{"formula": "B2 RuAl", "sg": "#221", "case": "bismuth at the aluminum position, substituted fraction x = 1/16", "xc": "r2SCAN", "D(E) averaged from about 0.4 eV below to about 0.4 eV above EF [states/eV per atom]": 0.693}
{"formula": "Nb3Au2", "sg": "I4/mmm", "case": "W(Nb) defect (next to 2 Au and 12 Nb), 6.67% W-doped", "xc": "PBEsol", "D(E) averaged from about 0.4 eV below to about 0.4 eV above EF [states/eV per atom]": 0.627}
{"formula": "Mg2Sc2Ag3Zn", "sg": "P-4m2", "case": "neutral Ag(Mg) defect, 32-atom supercell", "xc": "SG4", "D(E) averaged from about 0.4 eV below to about 0.4 eV above EF [states/eV per atom]": 0.597}
{"formula": "ordered W0.5Mo0.5Ru3", "sg": "P-3m1", "case": "neutral Mo(W) defect, 48-atom supercell", "xc": "PBEsol", "D(E) averaged from about 0.4 eV below to about 0.4 eV above EF [states/eV per atom]": 0.983}